HSE06 predicts that a carbon-on-phosphorus substitution in cubic In3GaP4 [P-43m, cubic] has an acceptor level (0/1-) above Ev of 0.05 eV and an acceptor level (0/1-) below Ec of 1.52 eV.

HSE06 gives a gallium-site vacancy in orthorhombic Ga2AlN3 [Imm2, orthorhombic] (remark: further charges may be stable) a triple acceptor level (2-/3-) above Ev of 2.64 eV and a triple acceptor level (2-/3-) below Ec of 1.12 eV.

DD-RSH-CAM gives a tantalum-on-germanium antisite defect in monoclinic GeTa2O6 [Cc, monoclinic] a triple donor level (3+/2+) above Ev of 1.86 eV, a triple donor level (3+/2+) below Ec of 1.99 eV, a transition level (2+/0) above Ev of 2.81 eV, a transition level (2+/0) below Ec of 1.04 eV, an acceptor level (0/1-) above Ev of 3.19 eV and an acceptor level (0/1-) below Ec of 0.66 eV.

r²SCAN with HSE06 band edges predicts that interstitial Pd in Li2PdO2 [Immm] has a double acceptor level (1-/2-) above Ev of 2.81 eV and a double acceptor level (1-/2-) below Ec of 0.39 eV.

HSE06 predicts that a tin-on-antimony substitution in monoclinic AgSbS2 [C2/c, monoclinic] has an acceptor level (0/1-) above Ev of 0.64 eV and an acceptor level (0/1-) below Ec of 1.48 eV.

r²SCAN with HSE06 band edges gives an aluminum-on-beryllium substitution in cubic Zn3BeSe4 [P-43m, cubic] a donor level (1+/0) above Ev of 2.96 eV and a donor level (1+/0) below Ec of 0.03 eV.

r²SCAN with HSE06 band edges predicts that a tantalum-site vacancy in monoclinic Sr2TaN3 [C2/c, monoclinic] has a transition level (3+/1+) above Ev of 1.09 eV, a transition level (3+/1+) below Ec of 2.42 eV, a donor level (1+/0) above Ev of 1.68 eV, a donor level (1+/0) below Ec of 1.83 eV, an acceptor level (0/1-) above Ev of 2.55 eV and an acceptor level (0/1-) below Ec of 0.96 eV.

HSE06 predicts that interstitial Li in α-V2O5 [Pmmn] (remark: further charges may be stable) has a donor level (1+/0) above Ev of 2.58 eV and a donor level (1+/0) below Ec of 0.80 eV.

HSE06 gives a silicon-on-gallium substitution in monoclinic GaAlTe3 [Cc, monoclinic] a transition level (1+/1-) above Ev of 1.11 eV and a transition level (1+/1-) below Ec of 0.29 eV.

r²SCAN+rVV10 with HSE06 band edges predicts that the lithium interstitial in romarchite (SnO) has a donor level (1+/0) above Ev of 0.26 eV and a donor level (1+/0) below Ec of 0.01 eV.

HSE06 gives a phosphorus-site vacancy in trigonal AgScP2S6 [P-31c, trigonal] a transition level (1+/1-) above Ev of 1.56 eV and a transition level (1+/1-) below Ec of 1.40 eV.

r²SCAN with HSE06 band edges predicts that a fluorine-on-oxygen substitution in tetragonal double perovskite Sr2GaSbO6 (site 4e at 0 0 0.25) has a donor level (1+/0) above Ev of 3.22 eV and a donor level (1+/0) below Ec of 0.01 eV.

HSE06 gives an iodine-on-selenium substitution in trigonal AgScP2Se6 [P-31c, trigonal] (remark: further charges may be stable) a transition level (1+/1-) above Ev of 1.19 eV and a transition level (1+/1-) below Ec of 1.20 eV.

r²SCAN with HSE06 band edges gives a cobalt-on-zirconium substitution in monoclinic ZrO2 a triple donor level (3+/2+) above Ev of 0.30 eV, a triple donor level (3+/2+) below Ec of 4.91 eV, a double donor level (2+/1+) above Ev of 0.88 eV, a double donor level (2+/1+) below Ec of 4.32 eV, a donor level (1+/0) above Ev of 0.95 eV and a donor level (1+/0) below Ec of 4.26 eV.

DD-RSH-CAM gives a carbon-on-nitrogen substitution in orthorhombic CdGaON [Pca21, orthorhombic] a donor level (1+/0) above Ev of 0.84 eV, a donor level (1+/0) below Ec of 1.23 eV, an acceptor level (0/1-) above Ev of 1.65 eV and an acceptor level (0/1-) below Ec of 0.43 eV.

HSE06 gives an erbium-site vacancy in tetragonal Er2Ge2O7 [P41212, tetragonal] (remark: 4f levels left out) a transition level (1-/3-) above Ev of 2.50 eV and a transition level (1-/3-) below Ec of 3.27 eV.

HSE06 predicts that W on Bi's site in Sr2Bi2O7 [Imma] (site 4d at 0.25 0.25 0.75) (remark: further charges may be stable) has a donor level (1+/0) above Ev of 1.66 eV and a donor level (1+/0) below Ec of 0.01 eV.

r²SCAN with HSE06 band edges gives a fluorine-on-oxygen substitution in hexagonal Ga(IO3)3 [P63, hexagonal] (site 6c at 0.05 0.22 0.89) a transition level (1+/1-) above Ev of 2.75 eV and a transition level (1+/1-) below Ec of 2.15 eV.

DD-RSH-CAM predicts that Li on Cd's site in Cd4Te3Se [P-43m] has an acceptor level (0/1-) above Ev of 0.08 eV and an acceptor level (0/1-) below Ec of 1.76 eV.

HSE06 predicts that a vanadium-on-indium substitution in bixbyite In2O3 [Ia-3, cubic] (site 24d at 0.28 0 0.25) (remark: further charges may be stable) has a double donor level (2+/1+) above Ev of 1.41 eV and a double donor level (2+/1+) below Ec of 1.18 eV.

HSE06 predicts that an aluminum-on-tin substitution in orthorhombic Zn2SnO4 [Cmmm, orthorhombic] has an acceptor level (0/1-) above Ev of 0.87 eV and an acceptor level (0/1-) below Ec of 1.62 eV.

HSE06 gives Br on S's site in P2N6H10S [P21/c] a transition level (1+/1-) above Ev of 2.70 eV and a transition level (1+/1-) below Ec of 2.95 eV.

DD-RSH-CAM gives Li on Sr's site in Ba3SrO4 [Cmmm] (remark: further charges may be stable) a transition level (1+/1-) above Ev of 1.41 eV and a transition level (1+/1-) below Ec of 3.31 eV.

r²SCAN with HSE06 band edges gives a fluorine-on-oxygen substitution in monoclinic SrCa4O5 [C2/m, monoclinic] (site 4i at 0.4 0 0.11) (remark: further charges may be stable) a donor level (1+/0) above Ev of 5.13 eV and a donor level (1+/0) below Ec of 0.03 eV.